DFT results

HSE06 hybrid DFT predicts that 1T-silicon disulfide has a theoretical band gap of 2.25 eV.
HSE06 hybrid DFT gives trigonal SrAg₂Se₂ (P3̄m1) a theoretical band gap of 1.50 eV.